{"compound": "IrPt2NiAl4", "space_group": "Pmm2", "system": "Cd substituting for Al (next to 6 Al, 2 Ir and 6 Pt), 25% Cd", "method": "DFT (r2SCAN)", "electronic density of states near the Fermi level (within about 0.4 eV) [states/eV per atom]": 0.324}
{"compound": "VCoNiSi3", "space_group": "R3m", "method": "DFT-PBEsol", "electronic density of states near the Fermi level (within about 0.4 eV) [states/eV per atom]": 0.544}
{"compound": "LaHg", "space_group": "P4/mmm, No. 123", "system": "(001) biaxial strain, ε_∥ = +3%", "method": "DFT (r2SCAN)", "electronic density of states near the Fermi level (within about 0.4 eV) [states/eV per atom]": 1.105}
{"compound": "ScNbC2", "space_group": "R-3m, No. 166", "system": "(0001) biaxial strain ε = +1% (a {111} plane of the underlying cubic structure)", "method": "DFT-PBEsol", "electronic density of states near the Fermi level (within about 0.4 eV) [states/eV per atom]": 0.178}